Simulation summary

Compound	Symmetry	Functional	Average volume per atom [Å³/atom]
Ge₂HfO₈Zr	P2, monoclinic	PBEsol	12
Al₃In₂N₈Y₃	Cm, monoclinic	PBE	15